First-principles data

At the r2SCAN+U+rVV10 shifted to the HSE06 gap level, CsMnI2Cl (space group P4/mmm) shows a direct optical absorption onset E_onset at 1 μm⁻¹ of 3.63 eV, a calculated optical absorption onset relative to Eg of 0.39 eV, a direct optical absorption onset E_onset at 10 μm⁻¹ of 4.29 eV, a direct-transition absorption coefficient α(589 nm) of 0.00 per μm and an ideal solar cell efficiency η (thickness L = 0.5 μm, direct absorption) of 0.7 %. According to r2SCAN shifted to the HSE06 gap, NaBaSc(BO3)2 (space group R-3) has a direct optical absorption onset E_onset at 1 μm⁻¹ of 6.46 eV, a calculated optical absorption onset relative to Eg of 0.63 eV, a direct optical absorption onset E_onset at 10 μm⁻¹ of 6.71 eV, a direct-transition absorption coefficient α(589 nm) of 0.00 per μm and an ideal solar cell efficiency η (thickness L = 0.5 μm, direct absorption) of 0.0 %. According to r2SCAN+rVV10 shifted to the HSE06 gap, KLiInCl3 (space group P21/m) has a direct optical absorption onset E_onset at 1 μm⁻¹ of 4.03 eV, a calculated optical absorption onset relative to Eg of 0.17 eV, a direct optical absorption onset E_onset at 10 μm⁻¹ of 4.06 eV, a direct-transition absorption coefficient α(589 nm) of 0.00 per μm and an ideal solar cell efficiency η (thickness L = 0.5 μm, direct absorption) of 0.0 %. According to r2SCAN shifted to the HSE06 gap, Na3Mg2RuO6 (space group C2/m) has a direct optical absorption onset E_onset at 1 μm⁻¹ of 3.01 eV, a calculated optical absorption onset relative to Eg of 0.11 eV, a direct optical absorption onset E_onset at 10 μm⁻¹ of 3.22 eV, a direct-transition absorption coefficient α(589 nm) of 0.00 per μm and an ideal solar cell efficiency η (thickness L = 0.5 μm, direct absorption) of 4.0 %. At the r2SCAN+rVV10 shifted to the HSE06 gap level, C20H30N2O6P2 (space group P-1) shows a direct optical absorption onset E_onset at 1 μm⁻¹ of 4.49 eV, a calculated optical absorption onset relative to Eg of 0.08 eV, a direct optical absorption onset E_onset at 10 μm⁻¹ of 4.54 eV, a direct-transition absorption coefficient α(589 nm) of 0.00 per μm and an ideal solar cell efficiency η (thickness L = 0.5 μm, direct absorption) of 0.0 %. At the r2SCAN+U shifted to the HSE06 gap level, CrSnAsO6 (space group P42nm) shows a direct optical absorption onset E_onset at 1 μm⁻¹ of 4.40 eV, a calculated optical absorption onset relative to Eg of 0.82 eV, a direct optical absorption onset E_onset at 10 μm⁻¹ of 5.10 eV, a direct-transition absorption coefficient α(589 nm) of 0.00 per μm and an ideal solar cell efficiency η (thickness L = 0.5 μm, direct absorption) of 0.0 %. At the r2SCAN+U shifted to the HSE06 gap level, KNaV4O9·2H2O (space group C2/c) shows a direct optical absorption onset E_onset at 1 μm⁻¹ of 4.14 eV, a calculated optical absorption onset relative to Eg of 0.33 eV, a direct optical absorption onset E_onset at 10 μm⁻¹ of 6.47 eV, a direct-transition absorption coefficient α(589 nm) of 0.00 per μm and an ideal solar cell efficiency η (thickness L = 0.5 μm, direct absorption) of 0.1 %. According to r2SCAN shifted to the HSE06 gap, Mg3MoO6 (space group R3) has a direct optical absorption onset E_onset at 1 μm⁻¹ of 4.02 eV, a calculated optical absorption onset relative to Eg of 0.17 eV, a direct optical absorption onset E_onset at 10 μm⁻¹ of 4.09 eV, a direct-transition absorption coefficient α(589 nm) of 0.00 per μm and an ideal solar cell efficiency η (thickness L = 0.5 μm, direct absorption) of 0.0 %. According to r2SCAN+rVV10 shifted to the HSE06 gap, Fr5ClF4 (space group C2/m) has a direct optical absorption onset E_onset at 1 μm⁻¹ of 6.03 eV, a calculated optical absorption onset relative to Eg of 0.16 eV, a direct optical absorption onset E_onset at 10 μm⁻¹ of 7.15 eV, a direct-transition absorption coefficient α(589 nm) of 0.00 per μm and an ideal solar cell efficiency η (thickness L = 0.5 μm, direct absorption) of 0.0 %. At the r2SCAN+rVV10 shifted to the HSE06 gap level, C32H28N4NiO8 (space group P-1) shows a direct optical absorption onset E_onset at 1 μm⁻¹ of 4.40 eV, a calculated optical absorption onset relative to Eg of 0.80 eV, a direct optical absorption onset E_onset at 10 μm⁻¹ of 4.48 eV, a direct-transition absorption coefficient α(589 nm) of 0.00 per μm and an ideal solar cell efficiency η (thickness L = 0.5 μm, direct absorption) of 0.2 %. According to r2SCAN shifted to the HSE06 gap, Mg3Se2S (space group Immm) has a direct optical absorption onset E_onset at 1 μm⁻¹ of 3.97 eV, a calculated optical absorption onset relative to Eg of 1.08 eV, a direct optical absorption onset E_onset at 10 μm⁻¹ of 4.78 eV, a direct-transition absorption coefficient α(589 nm) of 0.00 per μm and an ideal solar cell efficiency η (thickness L = 0.5 μm, direct absorption) of 0.2 %. According to r2SCAN+U+rVV10 shifted to the HSE06 gap, Na2MnI2Br2 (space group Cmmm) has a direct optical absorption onset E_onset at 1 μm⁻¹ of 4.42 eV, a calculated optical absorption onset relative to Eg of 0.71 eV, a direct optical absorption onset E_onset at 10 μm⁻¹ of 5.02 eV, a direct-transition absorption coefficient α(589 nm) of 0.00 per μm and an ideal solar cell efficiency η (thickness L = 0.5 μm, direct absorption) of 0.0 %. According to r2SCAN shifted to the HSE06 gap, alpha-anhydrous magnesium sulfate has a direct optical absorption onset E_onset at 1 μm⁻¹ of 9.21 eV, a calculated optical absorption onset relative to Eg of 1.42 eV, a direct optical absorption onset E_onset at 10 μm⁻¹ of 9.89 eV, a direct-transition absorption coefficient α(589 nm) of 0.00 per μm and an ideal solar cell efficiency η (thickness L = 0.5 μm, direct absorption) of 0.0 %. According to r2SCAN shifted to the HSE06 gap, CaLaAl3O7 (space group P21) has a direct optical absorption onset E_onset at 1 μm⁻¹ of 6.22 eV, a calculated optical absorption onset relative to Eg of 0.22 eV, a direct optical absorption onset E_onset at 10 μm⁻¹ of 6.93 eV, a direct-transition absorption coefficient α(589 nm) of 0.00 per μm and an ideal solar cell efficiency η (thickness L = 0.5 μm, direct absorption) of 0.0 %. According to r2SCAN shifted to the HSE06 gap, Ba2PN3 (space group P-1) has a direct optical absorption onset E_onset at 1 μm⁻¹ of 3.04 eV, a calculated optical absorption onset relative to Eg of 0.13 eV, a direct optical absorption onset E_onset at 10 μm⁻¹ of 3.58 eV, a direct-transition absorption coefficient α(589 nm) of 0.00 per μm and an ideal solar cell efficiency η (thickness L = 0.5 μm, direct absorption) of 3.8 %. At the r2SCAN+U shifted to the HSE06 gap level, U2O5 (uranium(V) oxide) (space group C2/c) shows a direct optical absorption onset E_onset at 1 μm⁻¹ of 3.86 eV, a calculated optical absorption onset relative to Eg of 0.73 eV, a direct optical absorption onset E_onset at 10 μm⁻¹ of 5.27 eV, a direct-transition absorption coefficient α(589 nm) of 0.00 per μm and an ideal solar cell efficiency η (thickness L = 0.5 μm, direct absorption) of 0.4 %.